Simulation summary

rVV10 predicts that a neutral vacancy on the Zr sublattice (next to 6 Te) in Zr3Se2Te4 [P-3m1, No. 164] (36-atom cell, from the pure elements) has a defect formation energy of 4.33 eV.
MACE-MPA-0 (machine-learned potential) gives a neutral Nb antisite on the Bi site in barium bismuth niobium oxide (Ba2BiNbO6) [I4/m, No. 87] (40-atom cell, from the pure elements) a defect formation energy of -3.00 eV.
r2SCAN+SOC predicts that a neutral Cu interstitial in ordered Cd0.375Hg0.5Zn0.125S [Pm, No. 6] (32-atom cell, from the pure elements) (remark: doubtful: it includes the strain energy of another functional's geometry) has a defect formation energy of 1.51 eV.
HSE06 predicts that a neutral Ta antisite on the W site (site 2 of 2) in titanium tantalum tungsten nitride (Ti2TaW3N6) [Pmm2, No. 25] (24-atom cell, from the pure elements) (remark: doubtful: it includes the strain energy of another functional's geometry) has a defect formation energy of -2.19 eV.
PET-OMAD-S+D3(BJ) (machine-learned potential) predicts that a neutral vacancy on the N sublattice in barium copper nitride (BaCuN) [P4_2/mmc, No. 131] (24-atom cell, from the pure elements) has a defect formation energy of 2.12 eV.
LDA predicts that a neutral H interstitial in gallium aluminum antimonide (Ga5AlSb6) [Pmm2, No. 25] (24-atom cell, from the pure elements) has a defect formation energy of 1.18 eV.
LDA gives a neutral Al antisite on the Li site in rubidium lithium aluminum hydride (Rb2LiAlH6) [P-3m1, No. 164] (60-atom cell, from the pure elements) (remark: doubtful: it includes the strain energy of another functional's geometry) a defect formation energy of 2.74 eV.
SG4 gives a neutral vacancy on the Al sublattice in Ti-Al compound Ti2Al [P-62m, No. 189] (36-atom cell, Al-rich) (remark: doubtful: it includes the strain energy of another functional's geometry) a defect formation energy of 3.51 eV.
SOGGA11 gives a neutral vacancy on the Sb sublattice (site 1 of 3) in ordered In0.75Ga0.25As0.625Sb0.375 [Cm, No. 8] (32-atom cell, from the pure elements) (remark: doubtful: it includes the strain energy of another functional's geometry) a defect formation energy of 1.31 eV.
MS1 predicts that a neutral vacancy on the I sublattice in lanthanum lead iodide (La2PbI2) [P-3m1, No. 164] (35-atom cell, from the pure elements) (remark: doubtful: it includes the strain energy of another functional's geometry) has a defect formation energy of 2.93 eV.
r2SCAN+SOC predicts that a neutral La vacancy (next to 12 Cu, 1 La and 3 Zn) in La3Cu8Zn [P3m1] (36-atom cell, from the pure elements) (remark: doubtful: it includes the strain energy of another functional's geometry) has a defect formation energy of 1.28 eV.
SevenNet-0 (machine-learned potential) gives a neutral vacancy on the Ta sublattice (6-fold site) in Ta4B3Sn [P6_3/mmc, No. 194] (48-atom cell, from the pure elements) a defect formation energy of 5.01 eV.
r²SCAN predicts that a neutral vacancy on the Pt sublattice (site 5 of 5) in Sc-Pt-Sn compound ScPt12Sn3 [P4/mmm, No. 123] (32-atom cell, from the pure elements) has a defect formation energy of 0.57 eV.
HSE06 gives a neutral Hg antisite on the Se site (site 2 of 3) in ordered Hg0.4Zn0.6Se [Cm, No. 8] (30-atom cell, from the pure elements) a defect formation energy of 2.67 eV.
PBEsol gives a neutral Br antisite on the Ca site in KCaBr3 (potassium calcium bromide) [R-3, No. 148] (30-atom cell, from the pure elements) a defect formation energy of 7.92 eV.
LDA gives a neutral Se antisite on the Pt site (site 1 of 3) in platinum selenide (PtSe) [P4_2/m, No. 84] (32-atom cell, Se-rich) (remark: doubtful: it includes the strain energy of another functional's geometry) a defect formation energy of 0.24 eV.
PBEsol gives a neutral vacancy on the O sublattice in calcium palladium oxide (CaPdO3) [P6_322, No. 182] (30-atom cell, from the pure elements) a defect formation energy of 2.28 eV.
PBEsol gives a neutral vacancy on the As sublattice in In4N2PAs [P-42m, No. 111] (32-atom cell, from the pure elements) a defect formation energy of 0.51 eV.
r²SCAN gives a neutral vacancy on the W sublattice (site 2 of 2) in tantalum tungsten nitride (TaW4N5) [P-6m2, No. 187] (40-atom cell, from the pure elements) a defect formation energy of -2.68 eV.
PET-OMat-S (machine-learned potential) gives a neutral vacancy on the Sr sublattice (site 2 of 2) in Sr-Rh-Zn compound Sr2RhZn [R3m, No. 160] (28-atom cell, from the pure elements) a defect formation energy of 1.81 eV.
r²SCAN predicts that a neutral Cu interstitial in InGa5As5Sb [Pm] (24-atom cell, from the pure elements) (remark: doubtful) has a defect formation energy of 1.86 eV.
MACE-MPA-0 (machine-learned potential) predicts that a neutral vacancy on the Ca sublattice (16-fold site) in Ca3Pt6B2Si [C2/m, No. 12] (36-atom cell, from the pure elements) has a defect formation energy of 1.74 eV.
LDA predicts that a neutral As antisite on the Se site (site 1 of 2) in Y6GaAs2Se3 [C2/m, No. 12] (36-atom cell, from the pure elements) (remark: doubtful: it includes the strain energy of another functional's geometry) has a defect formation energy of 0.71 eV.
PBEsol predicts that a neutral O vacancy (site 4 of 4) in K2TaNbO6 [Cm] (30-atom cell, from the pure elements) has a defect formation energy of 5.71 eV.